DFT results

Q: What does RPBE-D3//r2SCAN+rVV10 give for adsorbed TaI5 on alpha-cristobalite SiO2(101), 4.9 single SiOH/nm² (molecular adsorbate, areal density 0.61 nm⁻²) (remark: the same calculation in r2SCAN+rVV10 missed its lab check)?
A: The adsorption energy (negative if bound) is -0.89 eV.